(110) Fe4CoGa surface [No. 123], 8.1 Å film by HSE06 hybrid DFT (remark: doubtful: the cells may be in different spin or electronic states, so their differences needn't come from the stated change) -> net magnetization 2.3 μ_B/atom
(100) Co3Pt4Ni surface [No. 139], 9.4 Å film by DFT (PBEsol) -> net magnetization 1.0 μ_B/atom
NbVO4 [No. 26] by HSE06 hybrid DFT -> net magnetization 0.3 μ_B/atom
(11-20) CoPdNi2 surface [No. 160], 3.8 Å film by DFT (PBEsol) -> net magnetization 0.9 μ_B/atom
(110) NaBa2RuO6 surface [No. 225], 11.6 Å film by r2SCAN meta-GGA -> net magnetization 0.1 μ_B/atom
(110) Zr5VRu4 surface [No. 123], 9.1 Å film by HSE06 hybrid DFT -> net magnetization 0.2 μ_B/atom
Co2NiCu3 [No. 156] by HSE06 hybrid DFT -> net magnetization 0.7 μ_B/atom
(100) Fe5Ir surface [No. 65], 4.0 Å film by HISS -> net magnetization 2.8 μ_B/atom